- amorphous SiO2 with a methylated surface, used as a model of SiOCH, having 2.8 Si-CH3 and 1.4 OH per square nanometer, reaction O-H* + Ru(PhEt)(Et-chd) → O-Ru(PhEt)(Et-chd·H)* (Ru(PhEt)(Et-chd) = (1-ethyl-1,4-cyclohexadiene)(ethylbenzene)ruthenium), A = 1.45 nm² per cell: rev-vdW-DF2//r2SCAN+rVV10 (remark: not checked against measurements; one patch of a glass that a learned potential made; the slab may have a lower form) reaction energy from the separated reactants to the adsorbed products -0.46 eV
- dissociation step *Rh(C2H4)Cl2 → *RhCl2 + *C2H4 on the (110) facet of RhAl terminated by both Al and Rh: r2SCAN+rVV10//rev-vdW-DF2 (remark: this method puts whole depositions too far uphill) ΔE of reaction with adsorbates at infinite separation -0.38 eV
- a-Si3N4 with 4.3 NH2/nm² and 4.3 NH/nm², reaction N-H* + MoO2Cl2 → N-MoO2Cl* + HCl at a full inhibitor layer of butyltrihydroxysilane (bound by Si(nBu)(OH)3 + NH2* → SiC4H11O3* + NH3; 3.4 per nm²), A = 1.16 nm² per cell: optB88-vdW//r2SCAN+rVV10 (remark: not checked against measurements; its edge-sharing tetrahedra may be unusually reactive; one patch of a glass that a learned potential made; other bonds change too; the slab has a lower form) reaction energy from the separated reactants to the adsorbed products 0.69 eV
- Cu(100) with 8.9×10¹⁴ F/cm² on its terrace, etch step *CuF + *F → CuF2(g) (the Cu is an adatom, and takes F from the terrace), surface area of 1.01 nm² per cell: r2SCAN+rVV10 (remark: not checked against measurements) ΔE to the adsorbed final state, prior to desorption -0.59 eV
- Si(100)(2×1)-F, one F atop each dimer atom, etch step (*Ge)SiF3 + *Ge-F → *Ge + *Ge + SiF4(g) (SiF4 leaving, with a neighbour's F; once the site has reacted with 2 F2; Ge in place of two of the site's Si neighbours), surface area of 1.18 nm² per cell: HSE06-D3(BJ)//r2SCAN+rVV10 (remark: r2SCAN+rVV10 missed its lab check on desorption) reaction energy including product desorption -0.20 eV, energy change on desorption of the gaseous product 0.37 eV
- bare Si(001)-(2×1) surface, biaxial strain −3.0%, reaction C (second layer) + Si (top layer) → C (top layer) + Si (second layer) (direct exchange between the top two layers; the two bonded atoms swap places directly, with no adatom or vacancy to help), A = 2.22 nm² per surface cell: RPBE//r2SCAN+rVV10 (remark: not checked against measurements; a bare dimer is flat rather than buckled in some state) reaction energy, E(products) − E(reactants) -0.01 eV, reaction energy into the product at the optimal site identified -0.19 eV
- cleavage of a bond to Cl in SiCl3N(C(CH3)(NCH3))(CH3)* forming SiCl2N(C(CH3)(NCH3))(CH3)* and Cl* on NiSi(111) terminated by a mixed Ni/Si layer: r2SCAN+rVV10//rev-vdW-DF2 (remark: not checked against measurements; a lower, chelated state may have been missed) ΔE of reaction with adsorbates at infinite separation -1.95 eV
- amorphous-phase HfSiO4, reaction Si-O + H2 → Si-H + H-O of one molecule with one Si-O bond, attack at the Si of one SiO4 unit, 1.62 Å bond taken as typical, leaving O shared by 2 Si with a bridging angle of 133°: PBE0-D3(BJ) on r2SCAN+rVV10 geometries (remark: the same calculation in r2SCAN+rVV10 missed its lab check on reaction energies; a learned potential made the glass; other bonds change too; the search is unsure in glasses with a metal) ΔrE relative to the infinitely separated molecule and glass, negative if exoergic 1.22 eV
- elementary step HI* + Cl* ⟶ HCl* + I* on Cl-precovered Ru(0001) at 7.9 Cl per nm², in-plane cell area 1.02 nm²: r2SCAN+rVV10//rev-vdW-DF2 (remark: not checked against measurements; an adsorbed state may be short-lived) ΔE of reaction with adsorbates at infinite separation -0.47 eV
- a-HfO2 slab with 6.7 surface OH per nm², reaction Hf(NEtMe)4 → HfC12H32N4(H)* (in which the surface's O-H bond parts, with what it took from the surface in brackets; Hf(NEtMe)4 = tetrakis(ethylmethylamido)hafnium) at a full inhibitor layer of butylphosphonic acid (bound by BuPO3H2 + OH* → PC4H10O3* + H2O; 3.3 per nm²), A = 1.19 nm² per cell: HSE06-D3(BJ)//r2SCAN+rVV10 (remark: not checked against measurements; one patch of a glass that a learned potential made) reaction energy from the separated reactants to the adsorbed products 0.01 eV
- bare TiN(100), reaction PhSH → SPh* + H* (by S-H scission, with the H going to the surface's N; PhSH = benzenethiol), 1.16 nm² cell: r2SCAN+rVV10 (remark: not checked against measurements) reaction energy from the separated reactants to the adsorbed products -1.52 eV
- surface reaction CH3CH_ads → CH3_ads + CH_ads over Mo(110): RPBE//rev-vdW-DF2 (remark: not checked against measurements) ΔE of reaction with adsorbates at infinite separation -0.75 eV
- the reaction Ni(CO)2* → Ni(CO)* + CO* on Ni(111): optB88-vdW//rev-vdW-DF2 (remark: this method puts whole depositions too far uphill) ΔE of reaction with adsorbates at infinite separation 0.04 eV
- clean AlN(11-20) surface, reaction In (adatom) + Al (top layer) → In (top layer) + Al (adatom) (an adatom's exchange into the top layer), A = 1.07 nm² per surface cell: r2SCAN+rVV10 (remark: not checked against measurements) reaction energy, E(products) − E(reactants) 3.27 eV, reaction energy into the product at the optimal site identified 2.83 eV
- bare W(110) slab, reaction Mo(NMe2)4 → C8H23MoN4* + H* (by C-H scission; Mo(NMe2)4 = tetrakis(dimethylamido)molybdenum) at a full inhibitor layer of (dimethylamino)trimethylsilane (bound by SiMe3(NMe2) → SiC5H14N* + ½ H2; 2.0 per nm²), A = 1.48 nm² per cell: r2SCAN+rVV10 (remark: not checked against measurements; a product has no bond to the surface, and might desorb) reaction energy from the separated reactants to the adsorbed products -0.85 eV
- the reaction CH3CH2CH3* → CH3CH2CH2* + H* on Si-terminated MnP-type RhSi(011) (axes b < a < c): RPBE//rev-vdW-DF2 (remark: not checked against measurements) ΔE of reaction with adsorbates at infinite separation -0.13 eV